Simulation summary

At the HSE06 level, MgCd$_5$S$_2$Te$_4$ in P3m1 (at 3 GPa) shows a cell volume per atom of 30 Å³/atom. At the r2SCAN level, Hf$_2$TiMoN$_4$ in P2/m shows a cell volume per atom of 11 Å³/atom. According to mBEEF, CoAlSi in P21/m has a cell volume per atom of 13 Å³/atom. According to rVV10, Ge$_3$S$_2$Se$_4$ in P3m1 has a cell volume per atom of 23 Å³/atom.